Crystal & Space group & Case & Functional & Result \\
\hline
ThCd2 & P6/mmm & (11-20) surface, 5.0 Å film & r²SCAN & mean nearest-neighbour distance 3.209 Å; slab thickness d between the centres of the outermost atoms 3.083 Å; minimum distance between any two atoms 3.166 Å \\
Pd$_{7}$Au$_{5}$ (100) surface & C2/m & t$_{film}$ = 6.4 Å & r²SCAN & mean nearest-neighbour distance 2.789 Å; slab thickness d between the centres of the outermost atoms 4.934 Å; minimum distance between any two atoms 2.774 Å \\
Eu3Bi2S4F4 & I4/mmm & sheet, 1 layer & rVV10 & mean nearest-neighbour distance 2.586 Å; thickness between the outermost atoms 12.77 Å; unit-cell edge length a 4.095 Å \\
PbSnS$_{2}$ (010) surface & C2/m & t$_{film}$ = 4.1 Å & r²SCAN & mean nearest-neighbour distance 2.638 Å; slab thickness d between the centres of the outermost atoms 2.152 Å; minimum distance between any two atoms 2.606 Å \\